First-principles data

Crystal	Symmetry	System	Theory	Remark	Shortest Sn–Ga separation, defect charge +1 [Å]	off-centre displacement of the Sn atom at charge +1 [Å]
ordered Ga0.875Al0.125As	F-43m	Sn_As, ordered alloy, 16e site, 4 Ga neighbours at a mean 2.46 Å	DD-RSH-CAM	this charge state isn't settled	2.56	0.04